rVV10 predicts that Zr4InGeN2 [No. 187] has a formation energy of -1.14 eV per atom.
LAK predicts that CuZr2Sb3 [No. 115] has a formation energy of -0.42 eV per atom.